Rb2SBr4 (I4/mmm) by TASK => electron effective mass m* 1.10 mₑ
Rh5Co (#123), -3% uniaxial strain along [001] by PBEsol+DMFT => largest screened d-shell local moment in the paramagnetic phase 0.940 μ_B, largest unscreened (instantaneous) d-shell local moment 1.726 μ_B, m*/m_band 1.686
MoSn3S4Se4 (#6) by rev-vdW-DF2 => density of states within about 0.4 eV of the Fermi energy 0.313 states/eV per atom
Mg4Nb4FeRu3Ni4 (#215) by LDA => density of states within about 0.4 eV of the Fermi energy 0.784 states/eV per atom
IrCoNi4Al6 (I4mm) by HSE06 => calculated energy gap 0.0 eV
Ni4BSi (#123) by PET-OMat-S (machine-learned potential) => bulk modulus 194 GPa
Xe (P63/mmc), at 4 GPa by PET-MAD-S 1.6+D3(BJ) (machine-learned potential) => mean atomic volume 42 Å³ per atom
Ge2MnTe4 (R-3m), +1.5% biaxial strain in the (0001) plane by r2SCAN+rVV10 (remark: doubtful) => ΔE vs. the undeformed cell 3.408 meV atom⁻¹
MoAu3 (#166) by TM => Fermi-surface average of v_F 5.226 10⁵ m/s
CuAgGa2S3Te (#8) by rMS-RPBEl (remark: doubtful) => orientationally averaged effective hole mass (harmonic average) 0.282 mₑ
Pt3Co3Al2 (#47) by EAM (force field) (remark: doubtful: it relaxed to a cell whose proportions differ from the given one's by over 8%) => bulk modulus 198 GPa
CaW2O6 (#162) by r²SCAN => mean atomic volume 13 Å³ per atom
Cu2Ge (#129) by HSE06 => density of states within about 0.2 eV of the Fermi energy 0.271 states/eV per atom
CrFeIr2 (Pmmm), +3% biaxial strain in the (001) plane, other dimensions held by MACE-MPA-0 (machine-learned potential) => ΔE vs. the undeformed cell 41.12 meV atom⁻¹, ⟨σ_∥⟩ (tension positive) 14.79 GPa
MgCdZn2S4 (#160), +1.5% biaxial strain in the (0001) plane by LAK => calculated lowest direct bandgap 2.555 eV
CsKRhF6 (P3m1), +4.5% shear strain between [0001] and [1-100] by HSE06 => net spin moment 0.1 μB per atom